Calculated properties

With a dielectric-dependent hybrid + spin-orbit coupling, we obtain for KTaO3/PbTiO3 on Ba0.5Pb0.5Sn0.5Ti0.5O3(001) a valence band lineup (first layer measured from the second layer) of -1.157 eV, a calculated band gap Eg of the first layer of 3.682 eV and a calculated band gap Eg of the second layer of 2.307 eV. Calculations on the Zn0.875Hg0.125Se/Ge interface on a (110) Ge substrate with HSE06 + spin-orbit coupling yield a valence band lineup (first layer measured from the second layer) of -1.248 eV, a calculated band gap Eg of the first layer of 1.851 eV and a calculated band gap Eg of the second layer of 0.716 eV. With HSE06 + spin-orbit coupling, we obtain for the In0.1875Al0.8125As0.1875P0.8125/MgTe0.125S0.875 interface on a (110) MgS substrate a valence band lineup (first layer measured from the second layer) of 1.015 eV, a calculated band gap Eg of the first layer of 2.104 eV and a calculated band gap Eg of the second layer of 3.436 eV. With HSE06 + spin-orbit coupling, we obtain for Ge/Al0.875Ga0.125As on Ge(110) a valence band lineup (first layer measured from the second layer) of 1.167 eV, a calculated band gap Eg of the first layer of 0.716 eV and a calculated band gap Eg of the second layer of 1.959 eV. With a dielectric-dependent hybrid + spin-orbit coupling, we obtain for the Ba0.5Sr0.5Zr0.75Ti0.25O3/PbZrO3 interface on a (001) Ba0.5Sr0.5Zr0.75Ti0.25O3 substrate a valence band lineup (first layer measured from the second layer) of -1.103 eV, a calculated band gap Eg of the first layer of 4.444 eV and a calculated band gap Eg of the second layer of 3.581 eV. With HSE06 + spin-orbit coupling, we obtain for the AlSb0.8125P0.1875/Mg0.9375Hg0.0625Se interface on a (110) InAs substrate a valence band lineup (first layer measured from the second layer) of 1.865 eV, a calculated band gap Eg of the first layer of 1.407 eV and a calculated band gap Eg of the second layer of 2.733 eV. Calculations on the LaIn0.25Sc0.75O3/LaScO3 interface on a (001) GdScO3 substrate with a dielectric-dependent hybrid + spin-orbit coupling yield a valence band lineup (first layer measured from the second layer) of 0.060 eV, a calculated band gap Eg of the first layer of 6.468 eV and a calculated band gap Eg of the second layer of 6.209 eV. With a dielectric-dependent hybrid + spin-orbit coupling, we obtain for the KSb0.5Ta0.5O3/Ag0.5K0.5SbO3 interface on a (001) KTaO3 substrate a valence band lineup (first layer measured from the second layer) of -0.927 eV, a calculated band gap Eg of the first layer of 4.957 eV and a calculated band gap Eg of the second layer of 1.026 eV.